DFT results

Task: estimate the DFT (r2SCAN) result for hexagonal perovskite cesium magnesium chloride (biaxial ε$_∥$ = +1%, (0001) plane).
Answer: hole mass (harmonic mean over directions) 2.448 m_e